Simulation summary

With revPBE+D3(BJ), we obtain for ordered AlAs0.5P0.5 (P-4m2) an E_mix (ref. AlP and AlAs, both F-43m) of 7.910 meV per atom.